Crystal, Space group, Case, Theory, Remark, Smallest-magnitude principal value of the ¹⁷O hyperfine tensor [MHz], Principal component of A(¹⁷O) with the second-largest magnitude [MHz], ¹⁷O A-tensor eigenvalue of largest magnitude [MHz], Core-polarization contribution to the ¹⁷O isotropic hyperfine coupling constant [MHz]
α-quartz SiO2, P3221, "Ge on Si's site next to Sn on Si's site, charge -1, spin 1/2, about C1 symmetry, nucleus: O with 1 Ge at 1.71 Å and 1 Sn at 2.08 Å, 2.08 Å from the atom with the most spin", HSE06, "a lower, rearranged state exists", -78.2, -78.7, -197, 32.2
monoclinic zirconia, P2₁/c, "fluorine interstitial paired with a chlorine substitutional on oxygen, charge -1, spin 1/2, on the O site with 3 Zr at a mean 2.09 Å, about C1 symmetry, nucleus: O with 4 Zr at 2.13 to 2.23 Å, 2.17 Å from the atom with the most spin", HSE06, -, 3.12, 4.71, -5.07, 0.69
tetragonal rutile tin dioxide, -, "oxygen-site vacancy paired with a gallium substitutional on tin, charge +2, spin 1/2, about Cs symmetry, nucleus: O with 1 Ga at 1.96 Å and 2 Sn at 2.11 Å, 2.74 Å from the atom with the most spin, mean of 2 alike", HSE06, -, 0.86, 1.08, -15.8, 4.36
magnesium oxide, -, "gallium substitutional on magnesium paired with a gallium substitutional on magnesium, charge -1, spin 1/2, about C2h symmetry, nucleus: O with 5 Mg at 2.07 to 2.14 Å and 1 Ga at 2.16 Å, 2.16 Å from the atom with the most spin, mean of 2 alike", HSE06, this charge is never the stable one, -43.6, -43.6, -62.0, 4.15